DFT results

Calculations on Ti₂SnSe₆ (space group R3̄, No. 148) with r2SCAN+D3(BJ) yield an average volume per atom of 24 Å3/atom.

Calculations on Si₂CGe (space group P3m1, No. 156) with DFT-LDA yield an average volume per atom of 15 Å3/atom.

With r2SCAN+rVV10, we obtain for VReB₂ (space group Amm2, No. 38) an average volume per atom of 9 Å3/atom.

Calculations on monoclinic Cu2GeS3 (space group Cc) (+0.75% biaxial strain in the (001) plane) with GGA-PBEsol yield an average volume per atom of 18 Å3/atom.

With Tersoff (force field), we obtain for GeSi7 (space group I-42m) (+1% biaxial strain in the (001) plane) an average volume per atom of 21 Å3/atom.

With PET-OMat-S (machine-learned potential), we obtain for NiCu₂W (space group P4/mmm, No. 123) an average volume per atom of 13 Å3/atom.

With PET-MAD-S 1.6 (machine-learned potential), we obtain for SnInNb₆ (space group Pm3̄, No. 200) an average volume per atom of 19 Å3/atom.

Calculations on Mn₃V₂ (space group Fmmm, No. 69) with r²SCAN yield an average volume per atom of 11 Å3/atom.

Calculations on Cd₂C₃ (space group C2/m, No. 12) with HSE yield an average volume per atom of 15 Å3/atom.

Calculations on Zn₃Mg₂Se₅ (space group R3m, No. 160) with MACE-MPA-0 (machine-learned potential) yield an average volume per atom of 25 Å3/atom.

With MACE-MPA-0 (machine-learned potential), we obtain for Mg2Zn2S3Te (space group Amm2) (-1.2% uniaxial strain along [010]) an average volume per atom of 24 Å3/atom.

With r2SCAN+SOC, we obtain for Cu₂ZrGe₂ (space group I4/mmm, No. 139) an average volume per atom of 15 Å3/atom.